{"compound": "BaAg2GeSe3S", "space_group": "P1", "method": "r2SCAN+rVV10", "rms displacement along one axis at 298 K (Ag) [Å]": 0.176, "rms displacement along one axis at 298 K (Ba) [Å]": 0.118, "rms displacement along one axis at 298 K (Ge) [Å]": 0.103, "rms displacement along one axis at 298 K (Se) [Å]": 0.117, "rms displacement along one axis at 298 K (S) [Å]": 0.119}
{"compound": "Lu2Hf2O7", "space_group": "C2/m", "system": "holes", "method": "HSE06+SOC", "Seebeck coefficient at 300 K (doping 1e+18 per cm³) [μV/K]": 616, "Seebeck coefficient at 300 K (doping 1e+19 per cm³) [μV/K]": 420, "Seebeck coefficient at 300 K (doping 1e+20 per cm³) [μV/K]": 234, "Seebeck coefficient at 300 K (doping 1e+21 per cm³) [μV/K]": 114}
{"compound": "Zr2N2S(0001) (P63/mmc)/6H SiC(0001)B heterojunction", "method": "r2SCAN+rVV10 with HSE06 band edges", "valence offset (film less substrate) [eV]": -0.72, "conduction offset (film less substrate) [eV]": -2.20}
{"compound": "monoclinic Bi4Ti3O12", "system": "Cl incorporated on the O sublattice (Cl_{O}), position 2a, x/a = 0.22, y/b = 0.3, z/c = 0.19", "method": "r2SCAN with HSE06 band edges", "remark": "further charges may be stable", "relaxation energy (hole capture at charge 0) [eV]": 0.40, "mean phonon energy (hole capture at charge 0) [meV]": 62, "emission peak if radiative (hole capture at charge 0) [eV]": 2.92, "emission width at 300 K (hole capture at charge 0) [eV]": 0.41}
{"compound": "Rh2PtIn", "space_group": "I-4m2", "method": "r2SCAN+SOC", "orbital moments (spins along c, Pt) [μB]": 0.024, "orbital moments (spins along a, Pt) [μB]": 0.029}
{"compound": "majindeite (Mg2Mo3O8)", "system": "Re incorporated on the Mo sublattice (Re_{Mo})", "method": "r2SCAN with HSE06 band edges", "remark": "further charges may be stable", "transition level above valence band (+1/0) [eV]": 1.69, "transition level below conduction band (+1/0) [eV]": 1.29}
{"compound": "ScCo6Ge4", "space_group": "P-6m2", "method": "r2SCAN+SOC", "magnetic anisotropy constant [MJ/m³]": 0.18, "magnetic anisotropy energy [meV per magnetic atom]": 0.026}
{"compound": "ordered Ba0.5Sr0.5Au2", "space_group": "Immm", "method": "r2SCAN", "field gradient Vzz (Au) [×10²¹ V/m²]": 26.8, "field gradient's asymmetry (Au)": 0.07, "quadrupole coupling size (Au) [MHz]": 354, "highest NQR line (Au) [MHz]": 177}
{"compound": "ordered Ta0.5Nb0.5Co3", "space_group": "Pmm2", "method": "r2SCAN+SOC", "orbital moments (spins along a, Ta) [μB]": -0.004, "orbital moments (spins along a, Nb) [μB]": 0.002}
{"compound": "Pt2Ag8Au", "space_group": "C2/m", "system": "197Au Mössbauer spectrum", "method": "r2SCAN", "quadrupole splitting (Au) [mm/s]": 0.19, "field gradient Vzz (Au) [×10²¹ V/m²]": 1.75, "field gradient's asymmetry (Au)": 0.47}
{"compound": "CsLu7S11", "space_group": "Cmce", "system": "structure relaxed with r2SCAN+rVV10", "method": "G₀W₀@r2SCAN, plus r2SCAN's shift by spin-orbit coupling", "calculated least direct gap [eV]": 3.49}
{"compound": "Rb2NiBr2Cl2", "space_group": "Cmmm", "method": "HSE06", "sizes of the largest moments within atomic spheres (Ni) [μB]": 1.66}
{"compound": "Sc2IrCu", "space_group": "P4/mmm", "method": "r2SCAN", "quadrupole coupling size (Ir) [MHz]": 62.0, "highest NQR line (Ir) [MHz]": 31.0}
{"compound": "Ba3Sr3Sb2N2", "space_group": "P63/mmc", "system": "O incorporated on the N sublattice (O_{N}), at the defect's most favorable μ limit", "method": "r2SCAN+rVV10 with HSE06 band edges", "remark": "further charges may be stable", "formation energy with Fermi level in mid gap [eV]": -0.23}
{"compound": "SrB2O4", "space_group": "Pbcn", "system": "300 K", "method": "r2SCAN", "median free path (heat carriers) [nm]": 7.5, "median lifetime (heat carriers) [ps]": 2.1}
{"compound": "Y2BeO4", "space_group": "Pnma", "system": "electron transport", "method": "r2SCAN+SOC", "Seebeck coefficient at 900 K (doping 1e+21 per cm³) [μV/K]": -64}